Simulation summary

compound; space group; theory; remark; open-sheet share of the Fermi surface area [%]; contribution of closed electron sheets to the total Fermi surface area [%]
InPd2; Pnma, #62; r2SCAN; not checked against measurements; 98; 2